## orthorhombic ScTi₂Sb (space group Cmcm)
r2SCAN results
V/N: 20.2 Å³/atom

## rhombohedral MgCrO₃(101̄1) surface (space group R3̄), 8.2 Å film
r2SCAN results
highest spin moment of any atom: 2.289 μ_B

## K2H2FeOF5 (space group C2/c)
PBEsol+DMFT results
max. long-lived d moment (PM state): 4.795 μ_B
max. d-shell μ_inst: 4.814 μ_B

## Pt4Ni3Ga (space group I4/mmm), (100) surface, 5.8 Å film
PBEsol results
theoretical band gap: 0.00 eV

## L12 Fe₃Ge, Ge-site In (InGe), 1 in 8
PBEsol results
ΔE_sub: 1.34 eV

## orthorhombic PbCdSn₂Se₄ (space group Pmmm), neutral antisite Pb on the Se sublattice (PbSe) (next to 2 Cd and 4 Sn), 32-atom cell, from the pure elements
PBEsol results
remark: doubtful
defect formation enthalpy ΔHf: 1.89 eV

## orthorhombic RuAl₂ (space group Fddd), Ru-site Cu (CuRu), 1 in 8
HSE06 results
remark: doubtful: it includes the strain energy of another functional's geometry
ΔE_sub: 3.59 eV

## monoclinic PdAgF₄ (space group C2/c), F-site S (SF) (2-fold site), 1 in 16
PBEsol results
ΔE_sub: 0.70 eV

## trigonal VW₃CN₃(112̄0) surface (space group P3m1), 7.1 Å film
r2SCAN results
density of states within about 0.2 eV of the Fermi energy: 0.411 states/eV per atom

## monoclinic Ti₃Co₂Ni₂Zn (space group Cm)
PBEsol results
theoretical band gap: 0.00 eV

## cubic CsKSiF₆ (space group F4̄3m)
SevenNet-l3i5 (machine-learned potential) results
ΔHf: -3.18 eV per atom

## chalcopyrite ZnSiAs₂
HSE06 results
theoretical band gap: 1.82 eV
experiment: band gap = 1.7 eV (chalcopyrite, 298 K)

## rhombohedral Mg₂SeTe (space group R3̄m)
HSE06 results
theoretical band gap: 1.17 eV

## hexagonal Cr₃N (space group P6₃22)
PET-OMat-S (machine-learned potential) results
V/N: 10.1 Å³/atom

## rhombohedral In₃Al₂P₃Sb₂ (space group R3m)
HSE06 results
remark: doubtful: it includes the strain energy of another functional's geometry
ΔHf: -0.30 eV per atom

## triclinic Rb₂Bi₂O₅ (space group P1)
AM05 results
remark: doubtful: a reported test of magnetic order or of stability may not show what is said of it
ΔHf: -1.21 eV per atom